Calculated properties

Cu (111), bare, reaction CoCp(CO)2 → C7H4CoO2* + H* (by C-H scission; CoCp(CO)2 = dicarbonyl(cyclopentadienyl)cobalt), in-plane cell area 0.88 nm², pressure of the gas 10 Pa by transition-state theory on rev-vdW-DF2//r²SCAN+rVV10 (remark: this method missed its lab check on sticking probabilities; a structure isn't fully relaxed; assumes that the H is carried off) → log10 of the site-normalised net rate (s⁻¹) at 150 °C, parallel reactions not considered -3.9, log10 of the site-normalised net rate (s⁻¹) at 250 °C, parallel reactions not considered -3.2, log10 of the site-normalised net rate (s⁻¹) at 350 °C, parallel reactions not considered -2.8, log10 of the site-normalised net rate (s⁻¹) at 450 °C, parallel reactions not considered -2.4